Calculated properties

CsBa2NpO5 (space group Immm)
functional: r2SCAN+U
heat of formation: -2.97 eV/atom

barium yttrium manganese sulfide (BaYMnS4) (space group P-1)
functional: r²SCAN
stiffness coefficient c45: -1.4 GPa
stiffness coefficient c46: 0.6 GPa
stiffness coefficient c56: 3.8 GPa

BaPdZn2 intermetallic (space group R3m)
functional: r²SCAN
Pd–Zn nearest-neighbor distance: 2.58 Å
nearest-neighbour Zn–Zn distance: 2.63 Å
Ba–Pd nearest-neighbor distance: 3.20 Å

NiPt2F8 (space group C2/m)
functional: r2SCAN+U
main component Vzz of the EFG tensor at Ni: -2.20 ×10²¹ V/m²
electric field gradient asymmetry η at the nickel nucleus: 0.12
Ni NQCC (absolute value): 8.63 MHz
highest Ni NQR frequency: 4.33 MHz

lanthanum iridium tin hydride (LaIrSnH2) (space group P63/mmc)
functional: r²SCAN
Ir–H nearest-neighbor distance: 1.70 Å
Sn–H nearest-neighbor distance: 2.65 Å
La–H nearest-neighbor distance: 2.69 Å

Zr2MoO4(PO4)2 (space group Pbcn)
functional: r2SCAN shifted to the HSE06 gap
na(589 nm): 1.79
index of refraction along b at a wavelength of 589 nm: 1.81
refractive index along the c axis at 589 nm: 1.80

La3Ta2N5S2 (space group I4/mmm)
functional: r²SCAN
occupation n_5d per La atom: 1.4
barycentre of the filled part of the La 5d band referenced to the valence band edge Ev: -3.05 eV
occupation n_4f per La atom: 0.2
barycentre of the filled part of the La 4f band referenced to the valence band edge Ev: -1.82 eV
occupation n_5d per Ta atom: 2.6
barycentre of the filled part of the Ta 5d band referenced to the valence band edge Ev: -4.03 eV

C15H8ClFO2 (space group P-1)
functional: r2SCAN+rVV10
distance to the convex hull: 265 meV atom⁻¹
cohesive energy: 5.46 eV/atom
theoretical density: 1.62 g/cm³

Ti4MoBi (space group C2/m)
functional: r²SCAN
average atomic basin volume of titanium from Bader analysis: 13.9 Å3
average atomic basin volume of molybdenum from Bader analysis: 23.4 Å3
average atomic basin volume of bismuth from Bader analysis: 27.6 Å3

Mg5ZrAg4 intermetallic (space group P4/mmm)
functional: r²SCAN
calculated band gap: 0.00 eV

Ta5Mo4Zn (space group P4/mmm)
functional: r²SCAN
Fermi-level density of states g(EF) in the presence of SOC: 0.60 per eV per atom

LaPd4Cu2 intermetallic (space group I4/mmm)
functional: r²SCAN
La 5d partial density of states at the Fermi level per eV per La atom: 0.51
La 4f partial density of states at the Fermi level per eV per La atom: 0.038
Pd 4d partial density of states at the Fermi level per eV per Pd atom: 0.21
Cu 3d partial density of states at the Fermi level per eV per Cu atom: 0.14

C22H18N4O6 (space group P-1)
functional: r2SCAN+rVV10
me*: 2.80 m0

CsCo2MnBr8 (space group R-3)
functional: r2SCAN+U+rVV10
heat of formation: -0.94 eV/atom

W3Mo intermetallic (space group R-3m)
functional: r²SCAN
heat of formation: 0.00 eV/atom

Li3Ce2PaS6 (space group C2/m)
functional: r²SCAN
occupation n_3p per S atom: 4.7
DOS-weighted average of E − EF over occupied S 3p states: -4.24 eV